{"compound": "ZnWO4 (zinc tungsten oxide)", "system": "2D sheet", "method": "GGA-PBE", "electron affinity χ [eV]": 4.01}
{"compound": "Cd4SeTe3", "space_group": "Cm, monoclinic", "system": "Cm order with 46% unlike pairs", "method": "PET-OMat-S (machine-learned potential)", "V/N [Å³ per atom]": 34.7}
{"compound": "Pb3SSe2", "space_group": "C2/m, monoclinic", "system": "+3.6% biaxial strain in the (001) plane", "method": "r2SCAN+rVV10", "energy relative to the unstrained structure [meV per atom]": 16.50, "average in-plane normal stress (+ tensile, − compressive) [GPa]": 2.536}
{"compound": "SrVAs2", "space_group": "I4/mmm, tetragonal", "method": "GGA-PBEsol", "K_0 [GPa]": 75}